DFT results

| Crystal | System | Method | Remark | log₁₀ of the rate of crossing the barrier from the gas, per free site, in s⁻¹, at p = 1 Torr and T = 300 °C | log₁₀ of the rate of crossing the barrier from the gas, per free site, in s⁻¹, at p = 1 Torr and T = 400 °C | log₁₀ of the rate of crossing the barrier from the gas, per free site, in s⁻¹, at p = 1 Torr and T = 500 °C | log10 of the surface reaction rate constant in s⁻¹, starting from the adsorbed state, at 300 °C | log10 of the surface reaction rate constant in s⁻¹, starting from the adsorbed state, at 400 °C | log10 of the surface reaction rate constant in s⁻¹, starting from the adsorbed state, at 500 °C |
|---|---|---|---|---|---|---|---|---|---|
| Ge(110):Cl | reaction SiH2Cl2(g) + Cl* → H* + SiHCl3(g) (exchange with a surface group; the two bonds swap partners) at a surface Ge atom, 1.36 nm² surface cell | transition-state theory on HSE06-D3(BJ)//r2SCAN+rVV10 | not checked against measurements; includes the strain of a crowded layer | -14.4 | -12.1 | -10.4 | -6.3 | -3.7 | -1.8 |